Simulation summary

- low-density amorphous structure of InGaZnO4 at 5.53 grams per cubic centimetre, O atom (bonded to 2 In and 2 Zn; 3.66 Å from the defect) at interstitial H (charge -1; as a hydroxyl; nearest metals In at 2.6 Å, In at 2.7 Å, In at 2.9 Å, Ga at 3.1 Å and In at 3.3 Å): LAK on r2SCAN geometries (remark: such values missed their lab check; a learned potential made the glass; metals trap two of the electrons, and in HSE06 such forms are almost never as stable as charge +1) oxygen-17 quadrupolar coupling C_Q 3.22 MHz
- Cl substituting for Al at the coincidence interface of Al3Sc(111) with Ti-terminated TiN(111), 0.87 nm² of interface per solute atom, surface cell ratio 1:4, relative rotation 0°, residual TiN strain -3.4% / -3.4%: PBEsol (remark: the same calculation in r2SCAN missed its lab check; an idealized interface, with no sites tried inside the TiN; the conductor would break within itself first) change in ideal work of separation per segregant atom, Rice-Wang thermodynamic model, segregant on the Al3Sc fracture surface (negative if embrittling) -2.29 eV
- amorphous MoO3 slab model of molybdenum native oxide with 4.1 OH/nm² compared to an amorphous SiO2 slab with 4.1 OH/nm², initial uptake of HfCl4 after the inhibitor 3-hexyne (100 Pa; a full layer wherever it stays), precursor partial pressure 10 Pa: transition-state theory on rev-vdW-DF2//r2SCAN+rVV10 (no better than guessing on published processes) (remark: this method missed its lab check on sticking probabilities; first steps on ideal surfaces, not a film's selectivity; one patch of a glass that a learned potential made; the slab has a lower form; this approach missed its lab check on selectivity; uptake on oxidised Mo is rough) log10 of the uptake rate on oxidised Mo over that on SiO2 at 150 °C -0.1, log10 of the uptake rate on oxidised Mo over that on SiO2 at 250 °C 0.0, log10 of the uptake rate on oxidised Mo over that on SiO2 at 350 °C 0.2
- adsorbed SiF2I on Co/Si-terminated CoSi(100): RPBE//rev-vdW-DF2 (remark: the same calculation in rev-vdW-DF2 missed its lab check) reaction energy of formation from gaseous HF, SiH4, HI and H2 -3.86 eV
- 6.25 cat.% La + 3.12 cat.% Si co-doped tetragonal Hf0.5Zr0.5O2 (P42/nmc) with compensating O vacancies on 1.56% of O sites, no applied stress, one SQS realization with cell contents Zr15Hf14La2SiO63: PBEsol (remark: not checked against measurements; the tetragonal cell is distorted, and is tetragonal only on average) ⟨ε_∞⟩ 5.27
- first transition state in the aqueous cleavage of the Si-H bond of Si(OH)3-H by water, 3 further explicit waters, in pure water, associative path; at this point: Si-O forms and 2 H transfers: B3LYP-D4/C-PCM Si–H(leaving group) distance 1.488 Å, imaginary frequency (absolute value) 674 1/cm, forming Si–O bond distance 1.827 Å, bond angle between the attacking and departing groups 89 °
- N2 adsorbed on fluorinated monoclinic HfO2(001) with 7.6 bridging F per nm², not dissociated, surface concentration 0.95E14 cm-2: ωB97M-V//r2SCAN+rVV10 (remark: not checked against measurements; one of several forms of this termination; the surface is metastable, as it has a lower form) adsorption energy E_ads (negative = exothermic) -0.39 eV
- Ruddlesden-Popper Ca3Zr2O7, stress-free, space group Cmc21, the ideal Ruddlesden-Popper cell's axes a ≤ b: PBEsol (remark: the same calculation in PBEsol on the r2SCAN+rVV10 structure missed its lab check) electronic dielectric constant along a 4.40, relative permittivity at optical frequencies for E ∥ b 4.40, optical-frequency dielectric constant for E ∥ c 4.29